According to revPBE, PdPtTe2 in P-3m1 has a ΔHf of -0.3 eV atom⁻¹. At the PET-OMAD-S (machine-learned potential) level, the hafnium titanium aluminum nitride HfTi3AlN3 in P-6m2 shows a ΔHf of -1.6 eV atom⁻¹. According to SevenNet-0 (machine-learned potential), TiSiO4 in P2_1 has a ΔHf of -3.0 eV atom⁻¹. According to PBE, SiSn in F-43m has a ΔHf of 0.2 eV atom⁻¹. According to PET-OMat-S (machine-learned potential), Fe2CoMn in P4/mmm has a ΔHf of 0.0 eV atom⁻¹. According to vdW-DF2, intermetallic FeCo2Ni4Au in Pmm2 (remark: doubtful: it includes the strain energy of another functional's geometry) has a ΔHf of 0.2 eV atom⁻¹. As measured, V2O4 (P21/c) has a formation enthalpy of -342 kcal/mol (298 K). At the PBE level, the vanadium oxide VO2 in Imma shows a ΔHf of -2.4 eV atom⁻¹. According to PBE+U, Sr2VSi2O8 in P4bm has a ΔHf of -3.2 eV atom⁻¹. According to PBE, the hafnium zirconium sulfide Hf2ZrS6 in P-3m1 (remark: doubtful: it includes the strain energy of another functional's geometry) has a ΔHf of -1.6 eV atom⁻¹. According to PBEsol, intermetallic NaLaPt10 in P6/mmm has a ΔHf of -0.4 eV atom⁻¹. At the RPBE level, TaSi3C4 in P3m1 (remark: doubtful: it includes the strain energy of another functional's geometry) shows a ΔHf of -0.1 eV atom⁻¹. According to PET-MAD-S 1.6 (machine-learned potential), ordered Ga0.8Al0.2Sb in I-4m2 has a ΔHf of -0.2 eV atom⁻¹. According to WC, the barium magnesium silicide BaMgSi in P4/nmm has a ΔHf of -0.4 eV atom⁻¹. At the MACE-MPA-0 (machine-learned potential) level, PbHgSeTe in R3m shows a ΔHf of -0.3 eV atom⁻¹. According to PET-OMat-S (machine-learned potential), intermetallic HfZn2Al in P4/mmm has a ΔHf of -0.3 eV atom⁻¹. At the PBEsol level, Ge11Si in Cm (remark: doubtful: it includes the strain energy of another functional's geometry) shows a ΔHf of 0.0 eV atom⁻¹. At the PBEsol level, ordered CaCl1.5Br0.5 in P-6m2 shows a ΔHf of -2.2 eV atom⁻¹. According to PET-OMAD-S+D3(BJ) (machine-learned potential), the cadmium scandium sulfide CdSc2S4 in I-4 has a ΔHf of -1.4 eV atom⁻¹. According to PBEsol, Sr2H2ClBr in P4mm has a ΔHf of -1.6 eV atom⁻¹. According to MACE-MPA-0 (machine-learned potential), intermetallic IrFe2Ni in P3m1 has a ΔHf of 0.1 eV atom⁻¹. At the PBE level, Hf2Ni2GeSi3 in Pm shows a ΔHf of -0.4 eV atom⁻¹. At the SevenNet-l3i5 (machine-learned potential) level, the titanium niobium nitride Ti7NbN8 in C2/m shows a ΔHf of -1.7 eV atom⁻¹. According to r2SCAN, Fe2OSe in Cmmm (remark: doubtful: it includes the strain energy of another functional's geometry) has a ΔHf of -0.7 eV atom⁻¹. According to PBE+D3(BJ), the tin magnesium oxide SnMgO2 in P4mm has a ΔHf of -1.8 eV atom⁻¹. According to vdW-DF-cx, Pt3NiGe2Si2 in Pm (remark: doubtful: it includes the strain energy of another functional's geometry) has a ΔHf of -0.5 eV atom⁻¹. At the PBE+U level, SrNi3Pb4O12 in R3 shows a ΔHf of -1.4 eV atom⁻¹. At the LDA level, the potassium bismuth niobium oxide K2BiNbO6 in P4/mmm (remark: doubtful: it includes the strain energy of another functional's geometry) shows a ΔHf of -2.1 eV atom⁻¹. According to PBE, Sr2ZrTiO6 in P4/mcc has a ΔHf of -3.2 eV atom⁻¹. At the MACE-MPA-0 (machine-learned potential) level, ordered In0.5Al0.5Bi in R-3m shows a ΔHf of 0.1 eV atom⁻¹. At the SevenNet-l3i5 (machine-learned potential) level, a two-dimensional crystal of vanadium telluride VTe2 shows a ΔHf of -0.3 eV atom⁻¹. At the PET-OMat-S+D3(BJ) (machine-learned potential) level, the indium gallium aluminum nitride In2GaAlN4 in P1 (P1 site ordering, fraction of unlike pairs = 67%) shows a ΔHf of -0.5 eV atom⁻¹. At the PET-OMat-S (machine-learned potential) level, intermetallic TaCu in P6_3/mmc shows a ΔHf of 0.6 eV atom⁻¹.